At the HSE06 hybrid DFT level, a Lu atom occupying a Sc lattice site (Lu_Sc) in Sc₂Zn₃In₃ [#47] (1 out of 8) shows a density of states within about 0.4 eV of the Fermi level of 0.385 states/eV per atom.
According to r²SCAN+SOC, a Br atom occupying a Se lattice site (Br_Se) in Pt₃Bi₂Se₂ [#199] (1 out of 8) has a density of states within about 0.4 eV of the Fermi level of 0.287 states/eV per atom.
At the AM05 level, a neutral Mg-site vacancy (V_Mg) (site 2 of 2) in CaMg₆Y [#187] (calculated in a cell of 48 atoms) shows a density of states within about 0.4 eV of the Fermi level of 0.718 states/eV per atom.
According to BEEF-vdW, a Sn atom occupying an Al lattice site (Sn_Al) (6-fold site) in Cu₂Al₃ [#164] (1 out of 18) has a density of states within about 0.4 eV of the Fermi level of 0.301 states/eV per atom.
At the r2SCAN meta-GGA level, a neutral Ru-on-W antisite in TiNbWRu [Pmmm] (32-atom cell) shows a density of states within about 0.4 eV of the Fermi level of 0.539 states/eV per atom.
According to r2SCAN meta-GGA, a Ga atom occupying a Si lattice site (Ga_Si) (9-fold site) in ScRh₃Si₇ [#167] (1 out of 28) has a density of states within about 0.4 eV of the Fermi level of 0.096 states/eV per atom.
At the r²SCAN-L level, Pt substituting for Fe in FeAl [Pm-3m] (25% Pt) (remark: doubtful: the result may owe much to the strain of another method's geometry) shows a density of states within about 0.4 eV of the Fermi level of 0.948 states/eV per atom, a spin polarisation near the Fermi level of -43.06 %, a net spin moment of the cell of 4.605 μB and a largest spin moment on one atom of 1.729 μB.
At the r²SCAN+SOC level, LaRh₂Zn₅ [#71] shows a density of states within about 0.4 eV of the Fermi level of 0.446 states/eV per atom.
According to r2SCAN meta-GGA, Ca₂Pd₄Ga₃Sn [#115] has a density of states within about 0.4 eV of the Fermi level of 0.451 states/eV per atom.
According to r²SCAN+SOC, Sr₂Pd₃ZnGa₄ [#115] has a density of states within about 0.4 eV of the Fermi level of 0.481 states/eV per atom.
According to r2SCAN meta-GGA, MgY₄AuZn₂ [#166] has a density of states within about 0.4 eV of the Fermi level of 0.689 states/eV per atom.
At the HSE12s level, a Li atom occupying an Al lattice site (Li_Al) in Ti₃AlC₂ MAX phase (1 out of 8) shows a density of states within about 0.4 eV of the Fermi level of 0.291 states/eV per atom.
At the r²SCAN+SOC level, a Hf atom occupying a Zr lattice site (Hf_Zr) (site 1 of 2) in Zr₃Ta₄C₇ [#12] (1 out of 9) shows a density of states within about 0.4 eV of the Fermi level of 0.252 states/eV per atom.
At the DFT (PBEsol) level, a Zn atom occupying a Pd lattice site (Zn_Pd) (8-fold site) in BaPd₅ [#191] (1 out of 30) shows a density of states within about 0.4 eV of the Fermi level of 0.839 states/eV per atom.
According to DFT (PBEsol), Ba₂MgRuO₆ [#225] (remark: not the ground state) has a density of states within about 0.4 eV of the Fermi level of 0.422 states/eV per atom, a spin polarisation near the Fermi level of 50.88 % and a largest spin moment on one atom of 0.969 μB.
At the DFT (PBEsol) level, Re substituting for V in D022 VAl3 [I4/mmm] (1 in 9) shows a density of states within about 0.4 eV of the Fermi level of 0.383 states/eV per atom.
According to DFT (PBEsol), a Ni atom occupying a Mg lattice site (Ni_Mg) (site 1 of 2) in Mg₃Sc₉O₂ [#164] (1 out of 6) has a density of states within about 0.4 eV of the Fermi level of 1.039 states/eV per atom.
According to AM05, a Nb atom occupying an Al lattice site (Nb_Al) in Cr3Si-type Mo₃Al (doped with 12.5% niobium) has a density of states within about 0.4 eV of the Fermi level of 0.488 states/eV per atom.
According to HSE06 hybrid DFT, Ca₄Zn₂N₂BiSb [#139] has a density of states within about 0.4 eV of the Fermi level of 0.076 states/eV per atom.
According to mBEEF, a neutral Ca-on-Ir antisite (Ca_Ir) in CaNb₂Ir₂ [#139] (calculated in a cell of 25 atoms) has a density of states within about 0.4 eV of the Fermi level of 0.665 states/eV per atom.
According to HSE06 hybrid DFT, a neutral Ni-on-Co antisite (Ni_Co) in LaCoNi [#187] (calculated in a cell of 24 atoms) (remark: doubtful: the average over energy may be far from the value at the Fermi level itself, and can even change the other way) has a density of states within about 0.4 eV of the Fermi level of 0.347 states/eV per atom.
According to r2SCAN meta-GGA, a Ga atom occupying a Zn lattice site (Ga_Zn) (next to 4 Al, 4 Ta and 4 Zn) in Ta₂Zn₃Al₃ [#47] (1 out of 12) has a density of states within about 0.4 eV of the Fermi level of 0.323 states/eV per atom.
At the DFT (PBEsol) level, a Li atom occupying a Ti lattice site (Li_Ti) in B2 TiRu [#221] (1 out of 16) shows a density of states within about 0.4 eV of the Fermi level of 0.337 states/eV per atom.
At the r2SCAN meta-GGA level, TiMn₂ [#227] (remark: doubtful) shows a density of states within about 0.4 eV of the Fermi level of 0.740 states/eV per atom, a spin polarisation near the Fermi level of 51.93 % and a largest spin moment on one atom of 1.788 μB.